Task: estimate the HSE06 result for S substituting for N (site 2 of 3) in SrZnC2N4 [P21/m] (1 in 16).
Answer: computed largest energy gap near the Fermi level 1.935 eV, computed gap between the highest occupied and lowest unoccupied levels 1.935 eV, cell spin magnetic moment 1 μB and maximum atom-resolved spin moment 0.178 μB

Q: What does PBEsol give for Pb substituting for Al in Ti3Al [I4/mmm] (1 in 9)?
A: The substitution energy E_sub is 0.7 eV.

Task: estimate the PBEsol result for a (11-20)-cut slab of RbTeF6 (about 8 Å thick, orientation given in the ordered crystal's axes, with chlorine in place of the outermost fluorine).
Answer: workfunction 6.8 eV

Task: estimate the r2SCAN result for ordered CuTe0.5Se1.5 (0 1 0) [Cc] (5.7 Å thick layer).
Answer: computed electronic band gap 0.2 eV

Task: estimate the r²SCAN+SOC result for the (100) surface of ZrIn3 [I4/mmm] (6.3 Å film) (remark: doubtful).
Answer: DOS within ~0.2 eV of E_F 0.734 states/eV per atom

Q: What does LDA give for AuSnInSe3 [Cmcm]?
A: The computed lowest direct band-gap energy E_dir is 0.544 eV.

Task: estimate the HSE06 result for a neutral Th vacancy in ThFeH6 [R-3m] (32-atom cell).
Answer: computed largest energy gap near the Fermi level 2.569 eV and computed gap between the highest occupied and lowest unoccupied levels 2.569 eV

Q: What does MACE-MPA-0 (machine-learned potential) give for CaPd2Au4 [I4/mmm]?
A: The bulk modulus B is 102 GPa.

Task: estimate the HSEsol result for CaHg2 (11-20) [P6/mmm] (9.8 Å thick layer) (remark: doubtful).
Answer: DOS within ~0.2 eV of E_F 0.537 states/eV per atom

Task: estimate the PBEsol result for Nb2Co3Cu (0 1 0) [Ama2] (8.2 Å thick layer).
Answer: DOS within ~0.2 eV of E_F 1.302 states/eV per atom, spin polarization around the Fermi energy 0.69 % and maximum atom-resolved spin moment 1.032 μB

Task: estimate the HSE06 result for InGaNAs (1 1 0) [Pmc2_1] (16.4 Å thick layer).
Answer: ionization energy 5.5 eV

Q: What does HSE06 give for a neutral N vacancy in Sr6AuN [C2/m] (32-atom cell)?
A: The DOS within ~0.4 eV of E_F is 0.652 states/eV per atom.

Task: estimate the PBEsol result for Ga replacing In (GaIn) in Hf2TiInC [P2/m] (on 1 of 6 sublattice sites) (remark: doubtful: it relaxed to a cell whose proportions differ from the given one's by over 8%).
Answer: DOS within ~0.4 eV of E_F 0.601 states/eV per atom

Task: estimate the r2SCAN result for MnFeAs (10-10) [P-62m] (21.4 Å thick layer).
Answer: workfunction 4.2 eV

Task: estimate the PBE0 result for ilmenite NiTiO3 [R-3] (remark: not the ground state).
Answer: computed largest energy gap near the Fermi level 4.691 eV, computed gap between the highest occupied and lowest unoccupied levels 4.691 eV and maximum atom-resolved spin moment 1.734 μB
When it is measured, the ordered moment is 2.2 μB (trigonal, for Ni, 4.2 K).

Task: estimate the SevenNet-0 (machine-learned potential) result for Mn substituting for Ru in Ta6CrRu [I4/mmm] (1 in 4).
Answer: substitution energy E_sub 0.6 eV

Q: What does r²SCAN+rVV10 give for the (0001) surface of Mg6Rh2Pd [P-3m1] (16.9 Å film) (remark: doubtful: it includes the strain energy of another functional's geometry)?
A: The specific surface energy is 1.2 J m⁻².

Task: estimate the optPBE-vdW result for LaYGa2 (1 1 0) [P4/mmm] (5.1 Å thick layer).
Answer: DOS within ~0.2 eV of E_F 0.917 states/eV per atom

Q: What does r2SCAN give for trirutile-type NiSb2O6 (1 0 0) (7.0 Å thick layer)?
A: The conduction band minimum below the vacuum level is 6.2 eV.

Q: What does PBEsol give for the (101) surface of Mg4AgGa5 [P4/mmm] (6.0 Å film) (remark: doubtful)?
A: The DOS within ~0.2 eV of E_F is 0.374 states/eV per atom.

Q: What does LDA give for a neutral Ga-site vacancy (VGa) (9-fold site) in CaNiGa6 [P4/mmm] (32-atom supercell)?
A: The DOS within ~0.4 eV of E_F is 0.320 states/eV per atom.

Q: What does HSEsol give for Pb substituting for In in a sheet of InSbSe3 (25% Pb)?
A: The computed gap between the highest occupied and lowest unoccupied levels is 0.000 eV.

Task: estimate the TM result for HCuOF [P2_1/c] (remark: doubtful).
Answer: computed largest energy gap near the Fermi level 1.589 eV

Q: What does PBEsol+D3 give for Cs2SnCl3Br (1 0 0) [I4mm] (5.5 Å thick layer)?
A: The conduction band minimum below the vacuum level is 1.9 eV.

Task: estimate the optB88-vdW result for TiPtCuAl (1 1 0) [F-43m] (8.6 Å thick layer) (remark: doubtful: it includes the strain energy of another functional's geometry).
Answer: specific surface energy 1.8 J m⁻²

Task: estimate the WC result for S replacing P (SP) (site 1 of 2) in Ga4NP3 [Pmm2] (on 1 of 12 sublattice sites).
Answer: computed gap between the highest occupied and lowest unoccupied levels 0.000 eV

Task: estimate the PBEsol result for a neutral Ni-on-Rh antisite (NiRh) (site 1 of 3) in Rh5Ni2 [I4/mmm] (35-atom host supercell, Ni-rich regime).
Answer: formation enthalpy 0.3 eV

Task: estimate the r2SCAN result for W replacing Pd (WPd) in kotulskite (PdTe) (on 1 of 16 sublattice sites).
Answer: DOS within ~0.4 eV of E_F 0.578 states/eV per atom

Task: estimate the SevenNet-l3i5 (machine-learned potential) result for ordered Hf0.5Ti0.5S2 [P2_1].
Answer: lowest Γ-point phonon frequency excluding acoustic modes (imaginary reported as negative) 79.41 1/cm

Task: estimate the PBEsol result for a (0001)-cut slab of Li2NiO2 (~10 Å thick, outermost Li replaced by Cu).
Answer: DOS within ~0.2 eV of E_F 0.263 states/eV per atom, spin polarization around the Fermi energy 46.12 % and maximum atom-resolved spin moment 1.409 μB

Q: What does r2SCAN give for WMoCuAl5 [P4/mmm]?
A: The DOS within ~0.4 eV of E_F is 0.128 states/eV per atom.

Q: What does HISS give for Ti2Pd2Ag (1 0 0) [P4/mbm] (11.1 Å thick layer) (remark: doubtful: it includes the strain energy of another functional's geometry)?
A: The specific surface energy is 2.0 J m⁻².